Simulation summary

As2CdP2Sr4Zn [Pm] | r²SCAN | ΔEf -1.05 eV/atom
Ag2BaHfSSe3 [P1] | r²SCAN | ΔEf -1.23 eV/atom
GeTi7 [Pm-3] | LDA (remark: doubtful: it includes the strain energy of another functional's geometry) | ΔEf -0.18 eV/atom
SnC2N2S2 [P-1] | r2SCAN+rVV10 | ΔEf 0.07 eV/atom
GaNiPdTi [F-43m] | AM05 | ΔEf -0.60 eV/atom
Ga5N2As3 [Imm2] | r2SCAN+SOC (remark: doubtful: it includes the strain energy of another functional's geometry) | ΔEf -0.29 eV/atom
Ba2F2Fe2OS2 [I4/mmm] | HSE06 | ΔEf -2.42 eV/atom
AuBa2Sb [P4/mmm] | HSE06 (remark: doubtful: it includes the strain energy of another functional's geometry) | ΔEf -0.92 eV/atom